Crystal, Symmetry, Theory, Remark, Result
orthorhombic Be2GaSi2N5(111) surface, No. 20, r2SCAN, may be polar, surface energy per unit area 2.77 J/m²
Ba2Sr2Ni8V7MoO32, C2, r2SCAN+U, -, largest atomic magnetic moment 1.68 μ_B; saturation magnetisation μ_0M_s 0.00 T; energy of the lowest non-ferromagnetic order relative to the ferromagnetic state -7 meV per magnetic atom
hexagonal ordered Ga0.5Al0.5Te, No. 187, r2SCAN, -, optical dielectric constant calculated with r2SCAN 8.26
monoclinic Mg38GeO40, No. 10, r2SCAN, -, ΔEf -2.92 eV/atom